We ran PBEsol on Co replacing Pd in monoclinic Al11PdLa [C2/m, no. 12] (substituted fraction x = 1/4) and found that its electronic density of states near the Fermi level (within about 0.4 eV) is 0.444 states/eV per atom.
We ran LDA on TaMo3Se6Te2 [P-6m2] (remark: doubtful: the cell's symmetry or starting geometry may have kept it from a lower structure) and found that its electronic density of states near the Fermi level (within about 0.4 eV) is 0.270 states/eV per atom.
When tetragonal Co2RuZrB [P4/mmm, no. 123] is calculated with PBEsol, the electronic density of states near the Fermi level (within about 0.4 eV) is 0.509 states/eV per atom, the spin polarization ratio near the Fermi energy is -26.14 % and the maximum local spin moment is 0.501 μ_B.
When VPt14Ni [P4/mmm] is calculated with r2SCAN+rVV10, the electronic density of states near the Fermi level (within about 0.4 eV) is 1.161 states/eV per atom, the spin polarization ratio near the Fermi energy is -1.13 % and the maximum local spin moment is 1.111 μ_B.
When the neutral Al vacancy in monoclinic Al2Ca6O [C2/m, no. 12] (36 atoms per supercell) is calculated with HSE06, the electronic density of states near the Fermi level (within about 0.4 eV) is 0.530 states/eV per atom.
We ran PBEsol on Mn replacing Fe in hexagonal Ga3FeNb2 [P63/mmc, no. 194] (substituted fraction x = 1/6) (remark: doubtful) and found that its electronic density of states near the Fermi level (within about 0.4 eV) is 0.633 states/eV per atom, its spin polarization ratio near the Fermi energy is -12.36 %, its total magnetic moment per cell is 5.452 μ_B and its maximum local spin moment is 1.959 μ_B.
When the neutral Al vacancy (8-fold site) in tetragonal Al3Co2Ru [P4/mmm, no. 123] (24 atoms per supercell) is calculated with r2SCAN, the electronic density of states near the Fermi level (within about 0.4 eV) is 0.643 states/eV per atom.
When Mg replacing In in D022 InPd3 (substituted fraction x = 1/8) is calculated with r2SCAN, the electronic density of states near the Fermi level (within about 0.4 eV) is 0.519 states/eV per atom.
We ran r2SCAN+rVV10 on a neutral Ga-on-Co antisite in rhombohedral Ga3Co3Ge [R-3m, no. 166] (28 atoms per supercell) and found that its electronic density of states near the Fermi level (within about 0.4 eV) is 0.428 states/eV per atom, its spin polarization ratio near the Fermi energy is -6.48 %, its total magnetic moment per cell is 6.724 μ_B and its maximum local spin moment is 0.733 μ_B.
When C substituting for N (site 1 of 2) in Ti4GeN3 [P63/mmc] (16.7% C) is calculated with r2SCAN+SOC, the electronic density of states near the Fermi level (within about 0.4 eV) is 0.405 states/eV per atom.
We ran r2SCAN on the neutral Ti vacancy in orthorhombic TiSi [Cmmm, no. 65] (32 atoms per supercell) and found that its electronic density of states near the Fermi level (within about 0.4 eV) is 0.578 states/eV per atom.
When Al2PAs [R-3m] is calculated with HSE06, the electronic density of states near the Fermi level (within about 0.4 eV) is 0.239 states/eV per atom.